At the HSE06 ΔSCF on r2SCAN+rVV10 geometries level, a surface Hf atom (bonded to 6 O, and to F of the adsorbate; 3.1 Å below the adsorbate-free surface's top heavy atom) beside intact adsorbed XeF2 on amorphous HfO2 bearing 6.7 OH groups per square nanometer (adsorbed at an areal density of 0.84/nm²) (remark: its lab check passed, but had no case like this; one small patch, and a learned potential made the glass; at best metastable, as a reacted form is lower; less sure for a transition metal in a compound) shows a Hf 4f7/2 CLS relative to the substrate component of 0.45 eV.